Computed values

* surface reaction CH₃O(ads) → CH₃(ads) + O(ads) on ScSi(010) with mixed Sc/Si termination (c < a < b): r²SCAN+rVV10//rev-vdW-DF2 (remark: not checked against measurements; the program warned about an electronic state) reaction energy (each species adsorbed separately) -0.78 eV
* the reaction Si2H6* + F* → SiH3SiH2* + HF* on Si-terminated IrSi(011) (axes b < a < c): harmonic transition-state theory on r²SCAN+rVV10//rev-vdW-DF2 (remark: the same calculation in rev-vdW-DF2 missed its lab check on barriers; an adsorbate has partly split; the path may rise further; only an estimate, as no saddle converged) log10 of the backward rate constant in s⁻¹ (300 °C, per site at unit coverages) 5.7
* Si(100)-(2×1), with one F on each dimer atom, etch step (*O)2(*SiF)SiF + HF(g) → (*O)2SiF2 + *SiHF (HF breaking the Si-Si dimer bond; O inserted in two of its back bonds), 1.18 nm² cell: transition-state theory on rev-vdW-DF2//r²SCAN+rVV10 (remark: r2SCAN+rVV10 missed its lab check on barriers) log10 of the rate of crossing the barrier in s⁻¹ (from the gas at 1 Torr, per free site, 25 °C) -17.0, log10 of the rate of crossing the barrier in s⁻¹ (from the gas at 1 Torr, per free site, 250 °C) -8.5, log10 of the rate of crossing the barrier in s⁻¹ (from the gas at 1 Torr, per free site, 600 °C) -3.8, log10 of the rate constant of crossing the barrier in s⁻¹ (from the adsorbed state, 25 °C) -11.0, log10 of the rate constant of crossing the barrier in s⁻¹ (from the adsorbed state, 250 °C) -1.0
* bare W(110) slab, (cyclopentadienyl)tris(dimethylamido)hafnium adsorbed on a full inhibitor layer of 3-hexyne (bound by hexyne → C6H9* + ½ H2; 3.4 per nm²), 1.48 nm² surface unit cell, gas-phase pressure of 10 Pa: transition-state theory on rev-vdW-DF2//r²SCAN+rVV10 (remark: not checked against measurements; with estimated vibrations) log10 of the equilibrium fractional coverage by the intact molecule, ignoring reactions (250 °C) -9.3
* MoSe₂/H-WSTe heterobilayer (AbA CbC stacking, Janus layer Te–W–S, all listed bottom to top), site order bottom to top, uppercase = anion, coherently strained layers: HSE06-D3(BJ) on r²SCAN+rVV10 geometries (remark: not checked against measurements) electrostatic potential step (vacuum above minus below) -1386.3 mV
* amorphous form of InGaZnO₄, 96 O atoms, melt-quench model no. 7, without defects: r²SCAN (remark: not checked against measurements; a learned potential made the glass) mean initial-state O 1s binding-energy shift (of the 5 bonded to 2 Ga and 1 Zn, relative to the mean of all) 0.09 eV, mean initial-state O 1s binding-energy shift (of the 7 bonded to 2 In and 1 Ga, relative to the mean of all) -0.07 eV, mean initial-state O 1s binding-energy shift (of the 3 bonded to 2 In and 2 Ga, relative to the mean of all) 0.05 eV, mean initial-state O 1s binding-energy shift (of the 17 bonded to 2 In, 1 Ga and 1 Zn, relative to the mean of all) 0.24 eV, mean initial-state O 1s binding-energy shift (of the 3 bonded to 2 In and 1 Zn, relative to the mean of all) -0.49 eV, mean initial-state O 1s binding-energy shift (of the 3 bonded to 2 In and 2 Zn, relative to the mean of all) 0.02 eV
* β-phase ZrF₄(100), ligand transfer F* + AlCl(CH3)2 → CH3* + AlFCl(CH3), which hands CH3 to a top Zr atom (originally bonded to 6 F; already with 2 CH3 in place of as many F), in-plane supercell area: 1.54 nm2: r²SCAN+rVV10 (remark: not checked against measurements; the ligand ends on another atom) reaction energy (from the separated reactants to the separated products) 1.27 eV, desorption energy of the gaseous product 0.83 eV
* neutral Ne atom interacting with a neutral Lu atom in vacuum, lowest state found, E(AB) − E(A) − E(B): scalar-relativistic MP2 (remark: not checked against measurements) interaction energy (1.3 Å apart) 20.95 eV, interaction energy (1.4 Å apart) 13.62 eV, interaction energy (1.5 Å apart) 8.848 eV, interaction energy (1.6 Å apart) 5.783 eV, interaction energy (1.8 Å apart) 2.603 eV, interaction energy (2 Å apart) 1.334 eV
* Mo5Ge3C [P63/mcm], r2SCAN structure: HSE06 + Boltzmann transport with a constant relaxation time (remark: the same calculation in r2SCAN missed its lab check on Hall coefficients for a constant mean free path; so anisotropic that a polycrystal's value can lie far from the mean) ordinary weak-field Hall coefficient at 295 K (negative if electron-like) (field along a) -0.374 ×10⁻¹⁰ m³/C, ordinary weak-field Hall coefficient at 295 K (negative if electron-like) (field along c) -3.44 ×10⁻¹⁰ m³/C, ordinary weak-field Hall coefficient at 295 K (negative if electron-like) (averaged over directions) -1.40 ×10⁻¹⁰ m³/C
* HfO2 [Pca21], interstitial N: r²SCAN with HSE06 band edges (remark: a lower state may be missing; such peaks were too low in GaN) emission peak if radiative (electron capture at charge 0) 2.13 eV
* dissociative electron attachment to gas-phase PO₂H yielding O⁻ and P(O)H: B2GP-PLYP-D3(BJ)//ωB97X-D3(BJ) (remark: not checked against measurements) thermochemical threshold energy at 0 K 4.39 eV
* the reaction Mo((CH3)3CNH)((CH3)3CN)(NH)* + H* → Mo((CH3)3CN)(NH)* + (CH3)3CNH2* on Mo/N-terminated β-Mo2N(001): rev-vdW-DF2 (remark: this method missed its lab check) activation barrier from the separately adsorbed reactants 1.80 eV
* (0001) face of beta-Si₃N₄ carrying 6.0 OH and 6.0 NH groups per square nanometer, etch step (*N)2(*NH)SiF + HF(g) + HF(g) → (*N)2SiF2···*NH2 + HF(g) (HF adding across the Si-N back bond (to *NH), with a second HF as the proton's relay), lateral cell size: 1.50 nm²: HSE06-D3(BJ)//r²SCAN+rVV10 (remark: r2SCAN+rVV10 missed its lab check on barriers; a higher saddle may lie on the way; the surface is metastable, as it has a lower form) activation barrier (from the adsorbed state) 0.82 eV, transition-state energy (relative to the separated reactants) -0.18 eV, reverse barrier (from an intermediate) 0.19 eV, overall barrier (largest rise from any state to a later one, desorption included) 1.34 eV
* abstraction Ga(C₂H₅)₃(g) + H(g) → Ga(C₂H₄)(C₂H₅)₂(g) + H₂(g): PBE0-D3(BJ)//ωB97X-D3(BJ) reaction enthalpy at 298 K -56.0 kJ/mol
* reaction 2 Ni(PF3)4(g) + SiHCl3(g) + H2(g) → Ni2Si(s) + 8 PF3(g) + 3 HCl(g): rev-vdW-DF2 (remark: this method missed its lab check, putting depositions too far uphill) electronic reaction energy 4.41 eV, reaction free energy with each gas at 1 bar (200 °C) -1.29 eV, reaction free energy with each gas at 1 bar (300 °C) -2.36 eV, reaction free energy with each gas at 1 bar (400 °C) -3.41 eV
* beta-SiC, (O_C–V_C) defect complex, charge-state-specific ground-state geometry: r²SCAN (remark: not checked against measurements) relaxation volume (charge +2, Fermi level at the valence band top) -1.5 Å³, relaxation volume (charge +2, Fermi level at the conduction band bottom) -2.4 Å³, slope of the formation energy with tensile biaxial strain in the (001) plane (charge +2, Fermi level at the valence band top, minimum over orientations) 9 meV/%, slope of the formation energy with tensile biaxial strain in the (001) plane (charge +2, Fermi level at the valence band top, maximum over orientations) 69 meV/%, slope of the formation energy with tensile strain under uniaxial stress along [110] (charge +2, Fermi level at the valence band top, minimum over orientations) -133 meV/%, slope of the formation energy with tensile strain under uniaxial stress along [110] (charge +2, Fermi level at the valence band top, maximum over orientations) 142 meV/%